Compound, Case, Theory, Remark, Result
bare Ru(0001), "surface Ru atom (bonded to H and 9 Ru, and to C and Si of the adsorbate; level with the adsorbate-free surface's top heavy atom) beside reacted SiMe2Cl2 (split into C2H6ClSi (on Ru) and Cl (on Ru)), coverage 0.99 per nm²", PBEsol ΔSCF on r²SCAN+rVV10 geometries, "its lab check passed, but had no case like this; other products may be lower", Ru 3d5/2 XPS peak position on a Fermi-referenced binding-energy scale calibrated with one measured line 279.76 eV; Ru 3d5/2 binding energy shift relative to the substrate peak -0.23 eV
bare RuAl(110), "surface Ru atom (bonded to 6 Al and 4 Ru, and to 2 C of the adsorbate; 0.2 Å above the adsorbate-free surface's top heavy atom) beside intact adsorbed hexafluoroacetylacetone (enol), coverage 1.00 per nm²", r²SCAN ΔSCF on r²SCAN+rVV10 geometries, "its lab check passed, but had no case like this; its calibration, in a metal, may not carry over", Ru 3d5/2 XPS peak position on a Fermi-referenced binding-energy scale calibrated with one measured line 279.00 eV
Cl-terminated Si(100)-(2×1) (one Cl per dimer atom), "Ru atom (in O4Ru; bonded to 4 O, and to Si of the surface) of reacted RuO4 (split into Ru (on Si) and 4 × O (on Si)), adsorbed at a surface density of 0.85 × 10¹⁴ per cm²", PBEsol ΔSCF on r²SCAN+rVV10 geometries, "its lab check passed, but had no case like this; its calibration, in a metal, may not carry over; other products may be lower; less sure, as electrons probably drifted into a level that the hole pulls down; less sure for a transition metal in a compound", "E_B(Ru 3d5/2) (adsorbate-free surface E_vac = 0, calibrated to one experimental line) 284.38 eV"
"bare NiSi (010) substrate (Pnma axes, b < a, c)", "Ru atom (bonded to 4 O, and to Ni of the surface) of intact adsorbed RuO4, adsorbed at a surface density of 0.89 × 10¹⁴ per cm²", r²SCAN ΔSCF on r²SCAN+rVV10 geometries, "its lab check passed, but had no case like this; the thin slab distorts; the surface is metastable, as it has a lower form; partly dissociated, with a bond stretched by over 18%; its calibration, in a metal, may not carry over; at best metastable, as a reacted form is lower; about the mean of a spin-split line; less sure for a transition metal in a compound", Ru 3d5/2 XPS peak position on a Fermi-referenced binding-energy scale calibrated with one measured line 280.87 eV